Computed values

SiSTe [R-3m, #166] by rev-vdW-DF2 (remark: without LO-TO splitting) → highest optical phonon frequency at Γ 412 cm^-1
W5Ta3 [Cmmm, #65] by PBEsol → intrinsic resistivity at 300 K 3.8 micro-ohm cm
CsSiS3 [P-1, #2], on the lattice of CsSiSe3 by r2SCAN → min. optical phonon freq. at Γ (imag. as negative) 22.53 cm^-1
ordered ZrIn0.5Al0.5 [P4/mmm, #123], +1% biaxial strain in the (100) plane by HSE06 (remark: without LO-TO splitting) → highest optical phonon frequency at Γ 296 cm^-1
half-Heusler IrTiAs by vdW-DF-C09 → directionally averaged hole effective mass (harmonic mean) 0.426 m_e
Bi2O2Se [I4/mmm], +2% biaxial strain in the (100) plane by HSE06 → min. optical phonon freq. at Γ (imag. as negative) -46.25 cm^-1
SnThLi2Se4 [P2/m, #10] by MGGAC (remark: doubtful) → directionally averaged hole effective mass (harmonic mean) 0.647 m_e
Pt4YMg [F-43m, #216] by PBEsol (remark: without LO-TO splitting) → highest optical phonon frequency at Γ 254 cm^-1
YLaO3 [P3m1, #156], -0.75% biaxial strain in the (0001) plane by LDA (VWN) → theoretical band gap 3.96 eV
Ag4Hf4Sc3Y [Cm, #8] by AM05 → DOS near E_F (about ±0.4 eV) 0.890 states/eV per atom
MnNb3Ta2 [R-3m, #166] by AM05 (remark: doubtful: it includes the strain energy of another functional's geometry) → E_form 0.06 eV per atom
AsAt3 [R-3, #148], at 1.5 GPa by PBEsol → theoretical band gap 1.40 eV
Hf3C [Immm, #71], on the lattice of Ti3C by PBEsol → DOS near E_F (about ±0.2 eV) 0.837 states/eV per atom, avg. Fermi velocity v_F 3.279 10⁵ m/s
stannite SnMnCu2Se4 [I-42m, #121], +1% biaxial strain in the (001) plane by r2SCAN → min. optical phonon freq. at Γ (imag. as negative) 55.06 cm^-1
Sn3Pd2Mg2Sr2Ge [C2, #5] by HISS → DOS near E_F (about ±0.4 eV) 0.318 states/eV per atom, excess enthalpy over a mechanical mixture of I-4m2 SrMgPdGe2 and I-4m2 SrMgPdSn2 -1.876 meV atom⁻¹
WCsBr6 [R-3m, #166], +4.5% biaxial strain in the (0001) plane by LDA → volume 30.9 Å3/atom